Crystal & Space group & Case & Functional & Remark & Result \\
\hline
ordered Hf₂Fe₂CuRhAl₀.₅In₁.₅ & Fmm2 & +0.5% (001) biaxial strain & HSE06 & - & calculated electronic band gap 0.00 eV \\
AlAs₃Ga₂In₃Sb₃ & P31m & - & PET-MAD-S 1.6 (machine-learned potential) & - & stiffness matrix element C44 22.28 GPa; ν_VRH 0.277; Vickers hardness predicted by an empirical model 4.134 GPa; isotropic aggregate VP 4.093 km s⁻¹; shear sound speed (polycrystalline) 2.273 km s⁻¹; Debye characteristic temperature from elastic data 246.1 K \\
Cr₅Ni₃ & Cmmm & - & r2SCAN & without LO-TO splitting & maximum zone-center phonon frequency (no LO-TO splitting) 325 cm⁻¹ \\
MoCu3S4 & P-43m & - & PBEsol & - & formation energy per atom -0.38 eV atom⁻¹ \\
ordered Zr₀.₇₅Ti₀.₂₅Se & Fdd2 & - & WC & - & density of electronic states g(E) within roughly 0.4 eV on either side of the Fermi level 0.499 states/eV per atom \\
CoFe₃Ni₄ & P4/mmm & - & PBEsol & - & density of electronic states g(E) within roughly 0.2 eV on either side of the Fermi level 0.762 states/eV per atom; degree of spin polarisation around EF -47.17 %; largest local magnetic moment (spin contribution) 2.536 μ_B; magnetocrystalline anisotropy energy (positive for an easy axis) 0.036 meV per atom; K_MCA (> 0 for an easy axis) 0.540 MJ/m³; atomic orbital magnetic moment (most magnetic element) 0.052 μ_B \\
Pb7Bi3O2 & I4/mmm & - & HSE06 & doubtful & density of electronic states g(E) within roughly 0.4 eV on either side of the Fermi level 0.284 states/eV per atom \\
AgAl₃Cu₃ & I4mm & - & AM05 & - & density of electronic states g(E) within roughly 0.2 eV on either side of the Fermi level 0.214 states/eV per atom \\
Al₅As₄InP₂ & P3m1 & pressure: 0.5 GPa & r2SCAN & - & electron band mass 0.34 m_e \\
Cu₆F₈Sr & R3̄ & +2.25% (0001) biaxial strain & MACE-MPA-0 (machine-learned potential) & - & average volume per atom 13.3 Å³/atom \\
WMo2S4Se2 & P3m1 & - & r2SCAN & - & calculated lowest direct band-gap energy E_dir 0.752 eV \\
As₂Cr & P6̄m2 & - & PBEsol & - & lowest q = 0 optical phonon frequency ν_opt (minus sign if imaginary) 168.5 cm⁻¹ \\
CoCu₂Ni₃ & P3m1 & - & RPA@PBEsol & doubtful: it includes the strain energy of another functional's geometry & formation energy per atom -0.02 eV atom⁻¹ \\
Na₂NiO₃ & C2/m & - & CAM-B3LYP & - & calculated lowest direct band-gap energy E_dir 5.930 eV \\
YRh2GaGe & P4/nmm & - & MACE-MPA-0 (machine-learned potential) & - & average volume per atom 17.9 Å³/atom \\
SiGe9 & I-4m2 & - & HSE06 & - & calculated electronic band gap 0.92 eV \\